DFT results

An ordered alloy with Sb on 1 of 16 Mo sites in Mo (Im-3m) (neutral Mo15Sb cell of symmetry Pm-3m, in tension along [100], other stresses relaxed) was studied in RPBE, where its true stress σ at a tensile strain of 15% equals 20.2 GPa and its true stress σ at a tensile strain of 17.5% equals 17.6 GPa.